Simulation summary

GaAlAs2(100) surface (P-4m2, No. 115), 10.2 Å film
functional: DFT-PBE
surface energy per unit area: 0.64 J/m2

Ru2TaTi(110) surface (P4/mmm, No. 123), 8.7 Å film
functional: DFT-PBEsol
surface energy per unit area: 2.56 J/m2

AlB2(10-11) surface (P6/mmm, No. 191), 12.2 Å film
functional: DFT-r2SCAN
remark: doubtful: it includes the strain energy of another functional's geometry
surface energy per unit area: 1.49 J/m2

AuLiO(100) surface (I4/mmm, No. 139), 13.8 Å film
functional: r2SCAN+SOC
remark: doubtful: it includes the strain energy of another functional's geometry
surface energy per unit area: 1.89 J/m2

Au2Ba(11-20) surface (P6/mmm, No. 191), 7.2 Å film
functional: DFT (LDA)
remark: doubtful: it includes the strain energy of another functional's geometry
surface energy per unit area: 0.85 J/m2

RbTiPBr2 (P-6m2), (11-20) surface, 8.4 Å film
functional: PET-OMat-S (machine-learned potential)
surface energy per unit area: -0.14 J/m2

MoHfCN(11-20) surface (P3m1, No. 156), 7.4 Å film
functional: DFT (LDA)
surface energy per unit area: 3.11 J/m2

double perovskite MoCaBa2O6(110) surface, 6.0 Å film
functional: DFT-r2SCAN
remark: doubtful: it includes the strain energy of another functional's geometry
surface energy per unit area: 0.96 J/m2

MgS2(11-20) surface (R-3m, No. 166), 10.0 Å film
functional: DFT-r2SCAN
surface energy per unit area: 0.68 J/m2

ilmenite-type LiNbO3 (R-3), (0001) surface, 14.2 Å film
functional: r2SCAN+rVV10
surface energy per unit area: 0.48 J/m2

NiPdSi2(010) surface (Pmn21, No. 31), 10.7 Å film
functional: DFT-r2SCAN
surface energy per unit area: 1.77 J/m2

YB6(111) surface (Pm-3m, No. 221), 4.7 Å film
functional: DFT-PBE
surface energy per unit area: 1.51 J/m2

MnP-type NiSi(100) surface, 7.8 Å film
functional: SevenNet-l3i5 (machine-learned potential)
surface energy per unit area: 1.90 J/m2

CoAg (R-3m), (11-20) surface, 9.5 Å film
functional: WC
remark: doubtful: it includes the strain energy of another functional's geometry
surface energy per unit area: 1.53 J/m2

CdZn2S2Se (Imm2), (100) surface, 8.0 Å film
functional: DFT-PBE
surface energy per unit area: 0.32 J/m2

TaTiSi4(010) surface (P21/m, No. 11), 5.3 Å film
functional: DFT (LDA)
surface energy per unit area: 1.83 J/m2